Simulation summary

r2SCAN+U run on CuFeRh2O5 [P-6m2] finished: formation energy with respect to competing phases = 20 meV atom⁻¹
HSE06+D3 run on TiV2S7 [P-1] finished: net spin moment = 0.20 μB/atom